Calculated properties

| Compound | Space group | Theory | Result |
|---|---|---|---|
| GeSc₂SeTe₃ | Imm2 | PET-OMat-S (machine-learned potential) | mean atomic volume 28.2 Å³/atom |
| pyrochlore Cd₂Ta₂O₇ | - | DFT (PBE) | electron effective mass m* 0.31 m_0 |
| GaAlN₂ | P3m1 | HSE06@PBE | theoretical bandgap energy 3.86 eV |
| hexagonal NiTe | - | vdW-DF-C09 | theoretical bandgap energy 0.00 eV |